First-principles data

DFT-PBEsol run on MnPd5Ni6 in P4/mmm, No. 123 finished: D_calc = 10.45 g/cm³, nearest-neighbor distance averaged over all atoms = 2.559 Å, lattice constant a = 2.662 Å, cell length c = 21.07 Å, mean Pd-site bond distance (CN = 12) = 2.617 Å
DFT-PBEsol run on CdSnS2 in P3m1, No. 156 finished: D_calc = 4.369 g/cm³, nearest-neighbor distance averaged over all atoms = 2.595 Å, lattice constant a = 4.105 Å, cell length c = 15.38 Å, mean Sn-site bond distance (CN = 4) = 2.781 Å